Computed values

According to AK13, IrCoSb2P2 (Pc) has an electron effective mass of 0.48 electron masses. At the EV93 level, a freestanding sheet of RhTeBr (P21/m) (2 monolayers) shows an electron effective mass of 0.28 electron masses. At the optPBE-vdW level, Ti2KCsO12I2 (C2) shows an electron effective mass of 0.84 electron masses. At the DFT-PBEsol level, Ga5AlP4As2 (Cm) (remark: doubtful) shows an electron effective mass of 0.13 electron masses. According to HISS, SnCuSbSe3 (P21/m) has an electron effective mass of 0.21 electron masses. According to DFT (LDA), NaBaSrO6At (F-43m) has an electron effective mass of 0.37 electron masses. According to PBEsol+D3(BJ), Bi2In2GaSbSe9 (Cm) has an electron effective mass of 0.15 electron masses. At the rVV10 level, ScSeCl (Pmmn) (remark: doubtful) shows an electron effective mass of 1.85 electron masses.